DFT results

Compound & System & Functional & Remark & Result \\
\hline
Al substituting for Mo at the coincidence interface of tetragonal MoSi2(110) with TiN(001) & substituting on the most open Mo site, one solute atom per 1.06 nm², matched at 6:12 surface cells, rotated by 1.7°, TiN strained by 2.7% and -3.8% & DFT-r2SCAN & not checked against measurements; an idealized interface, with no sites tried inside the TiN; the solute has traded sites with a host atom; the solute relaxes over 1 Å off that site & segregation energy from a substitutional site in bulk MoSi2 (negative if bound) -2.49 eV \\
substitutional Cu on an Mo site at the coincidence interface between tetragonal MoSi₂(110) and O-terminated α-quartz SiO₂(0001) & solute coverage 1 atom per 1.59 nm², 9:7 coincidence cell, 19° rotation, SiO₂ strained 4.4% and 4% & RPBE & not checked against measurements; an idealized interface, with no sites tried inside the SiO2; the partner has distorted & segregation energy from a substitutional site in bulk MoSi2 (negative if bound) (most stable site) -3.02 eV \\
Ti substituting for Mo at the (114)[1-10] symmetric tilt grain boundary in C11b MoSi2 & substituting for Mo 2.1 Å from the boundary plane, one solute atom per 0.81 nm² & DFT-r2SCAN & not checked against measurements & segregation energy from a substitutional site in bulk MoSi2 (negative if bound) -0.47 eV \\